Simulation summary

Compound  Space group  Case  Theory  Remark  Result
Ti₄Co  I4/m  (100) face, 14.0 Å slab  HISS  -  work function 3.73 eV
CaSc2Cu9  C2/m  neutral Sc vacancy, 36-atom cell  DFT (r2SCAN)  -  mean outward shift of the defect site's first shell of neighbours -0.018 Å; largest shift of a host atom 0.285 Å
Sn5Se4  P21/c  -  hybrid DFT (HSE06)  doubtful: it includes the strain energy of another functional's geometry  formation energy -0.28 eV per atom
Mg3Sn5O8  Pm  neutral Sn vacancy (site 5 of 5), 32-atom cell  r²SCAN+D3(BJ)  -  mean outward shift of the defect site's first shell of neighbours 0.207 Å; largest shift of a host atom 0.711 Å
Ag₂ZnAlTe₄  I4̄  -  DFT (PBEsol)  -  density of states within about 0.4 eV of the Fermi level 0.497 states/eV per atom
Ca₂NiAgC  P4/mmm  neutral silver vacancy defect (VAg), 30-atom supercell  DFT (PBEsol)  -  density of states within about 0.4 eV of the Fermi level 0.411 states/eV per atom
ordered PtS₀.₇₅Te₁.₂₅  P3m1  iodine on the tellurium site (ITe) (site 2 of 5), sublattice concentration 1/20  SCAN+rVV10  -  density of states within about 0.4 eV of the Fermi level 0.319 states/eV per atom
SrPuO₄  R3̄m  nitrogen on the oxygen site (NO) (4-fold site), sublattice concentration 1/16  hybrid DFT (HSE06)  doubtful: the cells may be in different spin or electronic states, so their differences needn't come from the stated change  density of states within about 0.4 eV of the Fermi level 0.002 states/eV per atom; largest spin moment on one atom 1.997 μB
cubic Cs₂NaFeCl₆  -  (110) face, 14.5 Å slab  DFT (r2SCAN)  -  largest spin moment on one atom 4.065 μB
CrAl₃  I4/mmm  iron on the chromium site (FeCr), sublattice concentration 1/8  HSE12s  -  density of states within about 0.4 eV of the Fermi level 0.233 states/eV per atom; spin polarisation near the Fermi level -3.75 %; net spin moment of the cell 0.494 μB; largest spin moment on one atom 3.849 μB
La₃Ag₂NiGaSn₂  Amm2  -  DFT (r2SCAN)  -  mean distance from Ga to its 12 nearest neighbours 3.160 Å
ferroelectric RDP (RbH₂PO₄)  -  neutral rubidium vacancy defect (VRb), 32-atom supercell  SCAN  -  net spin moment of the cell 1 μB; largest spin moment on one atom 0.221 μB
TcF2Cl2  Cmmm  neutral Cl-on-Tc antisite, 30-atom cell, from the pure elements  optB88-vdW  doubtful: it includes the strain energy of another functional's geometry  formation energy 4.89 eV
Mo3VS6Se2  Cm  -  HSE06+D3(BJ)  -  density of states within about 0.4 eV of the Fermi level 0.216 states/eV per atom
KNaSmTaO₅  P4/nmm  (100) face, 8.5 Å slab  DFT (r2SCAN)  -  largest spin moment on one atom 4.978 μB
VTaO₄  P2₁/c  (010) face, 4.7 Å slab  DFT-LDA  doubtful  work function 5.16 eV
HfZrTi₂As₂  Cmcm  -  DFT (r2SCAN)  -  formation energy -1.06 eV per atom
PdGeS  Pca2₁  neutral germanium vacancy defect (VGe), 24-atom host supercell, chemical potentials taken from the elemental phases  hybrid DFT (HSE06)  doubtful: it includes the strain energy of another functional's geometry  formation energy 3.39 eV
LiAg₂SbSe₄  I4̄  zinc on the silver site (ZnAg) (site 2 of 2), sublattice concentration 1/8  hybrid DFT (HSE06)  doubtful  theoretical widest gap near the Fermi level 0.663 eV
MgPb₂SSe₂  Imm2  (100) face, 8.1 Å slab  DFT-LDA  -  electron affinity 3.59 eV
Ca₂Ag₄Al₅  Fmmm  neutral calcium self-interstitial (Caᵢ), 33-atom host supercell, chemical potentials taken from the elemental phases  MACE-MPA-0 (machine-learned potential)  -  formation energy 0.22 eV
La₃RhSe₂  I4/mmm  (110) face, 12.1 Å slab  BEEF-vdW  doubtful: it includes the strain energy of another functional's geometry  surface energy 0.60 J/m²
Zr₂PbC MAX phase  -  neutral lead vacancy defect (VPb), 32-atom supercell  BEEF-vdW  -  density of states within about 0.4 eV of the Fermi level 0.477 states/eV per atom
Mg4Sc5Ni  P4/mmm  Cd substituting for Mg (site 1 of 2), 25% Cd  MS-B86bl  -  density of states within about 0.4 eV of the Fermi level 0.875 states/eV per atom